regular As-As bond with an added Cl atom near the Al2O3/As-terminated In0.5Ga0.5As(001) interface, 1.2 Å into the In0.5Ga0.5As from interface 1, the upper As-terminated (001) face of In0.5Ga0.5As against Al2O3; HSE06 hybrid DFT (remark: one site in one model; the passivant doesn't stay bonded at the defect; includes a wider rearrangement of the stack; not checked against measurements); Eb(Cl) at constant q = 0 (vs. free Cl atom, Eb > 0 means bound) 2.86 eV; E_bind(Cl) (relative to the isolated atom, εF at the VBM of In0.5Ga0.5As, positive if exothermic) 2.86 eV; Cl binding energy Eb (free-atom reference, positive if bound, EF at In0.5Ga0.5As midgap) 3.00 eV; Cl binding energy relative to the gas-phase atom (positive when bound, electron chemical potential at the In0.5Ga0.5As CBM) 3.26 eV